DFT results

| formula | space group | system | functional | result |
|---|---|---|---|---|
| SrAl2O7B2 | R-3c | - | r2SCAN meta-GGA | heat capacity per unit mass at constant volume and 298 K 0.672 J g⁻¹ K⁻¹ |
| wurtzite GaP | P63mc | holes | PBEsol on HSE06 bands with spin–orbit coupling | phonon cutoff energy 48 meV |